Task: estimate the r2SCAN with spin–orbit coupling result for triclinic C₁₀H₄O₂S₄ in P1̄.
Answer: SOC-induced valence-band spin splitting 0.00 meV, coefficient α of the SOC-induced valence-band spin splitting 0.00 eV Å, conduction band spin-splitting energy 0.00 meV and coefficient α of the linear-in-k spin splitting in the conduction band 0.00 eV Å

Q: What does r2SCAN meta-GGA give for orthorhombic Nb₁₄RhPt in Cmmm?
A: The number of electrons in occupied 4d states per Nb atom is 4.2, the Nb 4d-band center vs. EF (occupied states) is -1.86 eV, the number of electrons in occupied 4d states per Rh atom is 8.2, the Rh 4d-band center vs. EF (occupied states) is -3.21 eV, the number of electrons in occupied 5d states per Pt atom is 8.7 and the Pt 5d-band center vs. EF (occupied states) is -4.41 eV.

Task: estimate the r2SCAN meta-GGA result for rhombohedral Mg₁₆Al₁₂S in R3m.
Answer: plasma frequency 3.04 eV, rms electron group velocity at EF 4.52 ×10⁵ m/s, bulk resistivity × electron mean free path 26.4 ×10⁻¹⁶ Ω m², minimum plasma frequency 2.75 eV, largest principal plasma frequency 3.18 eV and product of resistivity and electron mean free path along the most favourable axis 24.7 ×10⁻¹⁶ Ω m²

Task: estimate the r2SCAN meta-GGA result for Sc3Zr3MnTe2 in P-62m.
Answer: volume 22.3 Å³/atom

Task: estimate the r2SCAN+rVV10 result for rhombohedral La₈AsSe₄S₃ in R3̄m.
Answer: average Bader volume per La atom 23.1 Å3, average Bader volume per As atom 33.2 Å3, average Bader volume per Se atom 33.0 Å3 and average Bader volume per S atom 28.4 Å3

Task: estimate the r2SCAN meta-GGA result for tetragonal SrRhSn₅ in P4/mmm.
Answer: shortest Rh–Sn bond length 2.80 angstrom and shortest Sr–Sn bond length 3.35 angstrom

Q: What does r2SCAN meta-GGA give for trigonal MgAg₂ZnGa in P3m1?
A: The width of the hyperbolic region is 0.00 eV and the ⟨ε2^inter⟩ (800–2500 nm) is 13.

Task: estimate the r2SCAN+U result for tetragonal CrRhSbO₆ in P4₂nm.
Answer: effective density of states in the valence band at 300 K 2e+20 cm^-3, splitting between the top valence band and the next same-spin band 0.00 eV and energy spacing ΔE between the α- and β-spin valence-band tops 0.43 eV

Q: What does r2SCAN+rVV10 give for trigonal Ba₃Bi₂ in P3̄m1?
A: The average Bader volume per Ba atom is 33.5 Å3 and the average Bader volume per Bi atom is 64.6 Å3.

Task: estimate the r2SCAN+U result for orthorhombic Gd₄Mo₄O₁₁ in Pbam.
Answer: elastic tensor component C44 42.1 GPa, elastic tensor component C55 41.5 GPa and elastic tensor component C66 63.1 GPa

Task: estimate the r2SCAN shifted to the HSE06 gap result for trigonal Cs₂Pb₂Ti₂O₇ in P3̄m1.
Answer: refractive index extrapolated to infinite wavelength 1.92, high-frequency dielectric constant ε∞ 3.67, real part of the complex refractive index at 589 nm 1.97, static electronic birefringence 0.084, optical anisotropy Δn (589 nm) 0.099 and Abbe value 24

Task: estimate the r2SCAN meta-GGA result for monoclinic Co₂Pd₃Pt in C2/m.
Answer: site-projected magnetic moment of Pt 0.43 μ_B

Task: estimate the r2SCAN meta-GGA result for rhombohedral NaInSe₂ in R3̄m.
Answer: average Bader volume per Na atom 9.8 Å3, average Bader volume per In atom 16.7 Å3 and average Bader volume per Se atom 34.9 Å3

Task: estimate the r2SCAN meta-GGA result for HfZrTiNb in P4mm.
Answer: N(EF) including spin-orbit coupling 1.25 per eV per atom and SOC-corrected cohesive energy 5.57 eV per atom

Q: What does r2SCAN meta-GGA give for rhombohedral La₂ZnIrO₆ in R3̄?
A: The compression modulus is 171 GPa.

Task: estimate the r2SCAN meta-GGA result for rhombohedral Mg₂Pd₃Sb₂ in R3m.
Answer: real part ε1 of the complex permittivity for 633 nm light 2.7 and ε″(633 nm) 5.3